We ran OFR2 on wurtzite-derived Zn₂PN₃ and found that its volume per atom is 10.4 Å3/atom.
We ran optB86b-vdW on tetragonal TlS in I4/mcm and found that its calculated band-gap energy is 0.29 eV. As measured, TlS (I4/mcm) has a band gap of 0.9 eV.
When wurtzite ZnS in P63mc is calculated with DFT-HSE06, the electronic dielectric constant is 5.09. When ZnS (cubic, F-43m) is measured, the electronic permittivity is 5.1 (298 K).
When 1T-ZrS₂ is calculated with DFT-r2SCAN, the unit-cell edge length c is 6.103 Å. In the lab, it shows a = 3.68, c = 5.85 Å (CdI2 type).